CuNbGe in I4/mmm, #139 by PET-OMat-S (machine-learned potential) (remark: without LO-TO splitting) → maximum zone-center phonon frequency (no LO-TO splitting) 262 cm⁻¹
HfMnAu$_4$ in P4/mmm, #123, pressurized to 4 GPa by DFT (r2SCAN) → cell volume per atom 17.2 Å³/atom
Hf$_2$Sn in I4/mmm, #139 by DFT-PBEsol → formation energy -0.37 eV atom⁻¹
MoRuCu in I4mm, #107 by optB88-vdW → formation energy 0.15 eV atom⁻¹
GeCu$_2$O$_4$ in C2/c, #15, +1.2% axial strain in the [100] direction by hybrid DFT (HSE06) → softest optical mode frequency at q = 0 (negative if unstable) 117.1 cm⁻¹
Ca$_2$LaInO in P4/mmm, #123 by DFT (r2SCAN) → cell volume per atom 24.3 Å³/atom
BeCd$_2$O$_3$ in Imm2, #44 by SCAN+rVV10 → cell volume per atom 12.3 Å³/atom
ZrTiAs$_2$O in C2/m, #12 by DFT (r2SCAN) → D$_{calc}$ 5.480 g/cc, mean nearest-neighbour distance 2.224 Å, lattice parameter a 11.34 Å, lattice constant b 5.274 Å, lattice parameter c 7.152 Å, ∠(a, c) of the conventional cell 120.2 degrees
SrPbAlTaO$_6$ in F$\bar{4}$3m, #216 by DFT (r2SCAN) (remark: doubtful: the cell and its end members may not have kept one structure) → mixing energy relative to Sr$_2$AlTaO$_6$ and Pb$_2$AlTaO$_6$ in the Fm$\bar{3}$m structure -0.366 meV/atom
HfSn$_2$SiO$_8$ in I$\bar{4}$m2, #119 by rMGGAC → directional harmonic mean hole mass ⟨1/m$_h$*⟩⁻¹ 3.206 m0
Mg$_2$CdZnS$_4$ in R3m, #160 by DFT (r2SCAN) → directional harmonic mean hole mass ⟨1/m$_h$*⟩⁻¹ 0.620 m0
V$_3$Cr in Fm$\bar{3}$m, #225, keeping the V$_3$Mo lattice by r²SCAN+SOC (remark: doubtful: the run may have ended in a false, metastable or unconverged electronic or spin state) → net magnetic moment μ 0.36 μ_B/atom